Calculations on B₂O₃/Al₂O₃-doped SiO₂ glass (6.7 mol% B₂O₃ and 4.4 mol% Al₂O₃) with r2SCAN (remark: a learned potential made the glass) yield a static dielectric constant ε_0 of 4.02.
Calculations on Se₅₆Sb₂₁Ge₁₃Ag₁₀ glass with r2SCAN (remark: a learned potential made the glass) yield a static dielectric constant ε_0 of 18.6.
With r2SCAN, we obtain for SiO₂-P₂O₅-K₂O glass (20 mol% P₂O₅ and 13.3 mol% K₂O, balance SiO₂) (remark: a learned potential made the glass) a static dielectric constant ε_0 of 5.09.
Calculations on Si₀.₈₃B₀.₁₇O₀.₂₆N₁.₁ glass with r2SCAN (remark: a learned potential made the glass) yield a static dielectric constant ε_0 of 7.89.
Calculations on S₃₉Te₃₅Ge₂₆ glass with r2SCAN (remark: a learned potential made the glass) yield a static dielectric constant ε_0 of 11.9.
Calculations on Te₈₇Ge₁₃ glass with r2SCAN (remark: a learned potential made the glass) yield a static dielectric constant ε_0 of 31.6.
Calculations on Ta₂O₅-La₂O₃-Nb₂O₅-ZrO₂ glass (26.1 mol% La₂O₃, 26.1 mol% ZrO₂ and 13.9 mol% Nb₂O₅, balance Ta₂O₅) with r2SCAN (remark: a learned potential made the glass) yield a static dielectric constant ε_0 of 23.2.
Calculations on P₀.₁Te₀.₁Se₀.₈ glass with r2SCAN (remark: a learned potential made the glass) yield a static dielectric constant ε_0 of 12.5.
With r2SCAN, we obtain for TiO₂-La₂O₃-HfO₂ glass (32.9 mol% HfO₂ and 22 mol% La₂O₃, balance TiO₂) (remark: a learned potential made the glass) a static dielectric constant ε_0 of 23.7.
Calculations on amorphous La94Ti6 oxide with r2SCAN (remark: a learned potential made the glass) yield a static dielectric constant ε_0 of 24.8.
With r2SCAN, we obtain for SiO₂-B₂O₃-Na₂O glass (25.7 mol% B₂O₃ and 21.3 mol% Na₂O, balance SiO₂) (remark: a learned potential made the glass) a static dielectric constant ε_0 of 4.59.
With r2SCAN, we obtain for Si₀.₅Al₀.₂₉Y₀.₂₁O₁.₄₅N₀.₂ glass (remark: a learned potential made the glass) a static dielectric constant ε_0 of 8.25.
With r2SCAN, we obtain for SiO₂-K₂O-Na₂O-P₂O₅ glass (20 mol% K₂O, 6.7 mol% Na₂O and 6.7 mol% P₂O₅, balance SiO₂) (remark: a learned potential made the glass) a static dielectric constant ε_0 of 6.28.
Calculations on Al₂O₃-doped SiO₂ glass (23.5 mol% Al₂O₃) with r2SCAN (remark: a learned potential made the glass) yield a static dielectric constant ε_0 of 4.98.
With r2SCAN, we obtain for Al₂O₃-doped TiO₂ glass (9.3 mol% Al₂O₃) (remark: a learned potential made the glass) a static dielectric constant ε_0 of 25.2.
Calculations on As₀.₂Se₀.₅S₀.₃ glass with r2SCAN (remark: a learned potential made the glass) yield a static dielectric constant ε_0 of 8.38.